formula & symmetry & case & method & remark & result \\
\hline
Ti$_{2}$NbVO$_{8}$ & Immm & biaxial ε$_{∥}$ = -0.8%, (010) plane & PBE & - & mean density of states in a window of roughly ±0.4 eV centred on E$_{F}$ 0.333 states/eV per atom; spin polarization P close to the Fermi level 78.04 %; highest spin moment of any atom 1.681 Bohr magnetons \\
Ba$_{8}$Sb$_{2}$AsP & Amm2 & - & rSCAN & - & mean density of states in a window of roughly ±0.4 eV centred on E$_{F}$ 0.539 states/eV per atom \\
TaMnFe$_{4}$ & P6$_{3}$mc & - & rSCAN & - & mean density of states in a window of roughly ±0.4 eV centred on E$_{F}$ 0.536 states/eV per atom; spin polarization P close to the Fermi level 10.36 %; highest spin moment of any atom 3.434 Bohr magnetons \\
Cr$_{2}$WHfN$_{4}$ & P3m1 & - & WC & doubtful & mean density of states in a window of roughly ±0.4 eV centred on E$_{F}$ 0.524 states/eV per atom \\
VMoN$_{2}$ & P$\bar{3}$m1 & P$\bar{3}$m1 atomic arrangement with 12% mixed pairs & PBE & - & mean density of states in a window of roughly ±0.4 eV centred on E$_{F}$ 0.388 states/eV per atom \\
Co$_{4}$NiSi$_{10}$ & R$\bar{3}$m & (10$\bar{1}$0) biaxial strain, ε$_{∥}$ = +2.4%, ε$_{⊥}$ = 0 & PBEsol & - & mean density of states in a window of roughly ±0.4 eV centred on E$_{F}$ 0.294 states/eV per atom \\
PdNi2 & I4/mmm & spins alternating (100) planes & WC & doubtful & mean density of states in a window of roughly ±0.4 eV centred on E$_{F}$ 2.048 states/eV per atom \\
Ni$_{5}$Co$_{3}$Al$_{8}$ & Pmmm & - & PBEsol & - & mean density of states in a window of roughly ±0.4 eV centred on E$_{F}$ 0.506 states/eV per atom; spin polarization P close to the Fermi level 0.37 %; highest spin moment of any atom 0.521 Bohr magnetons \\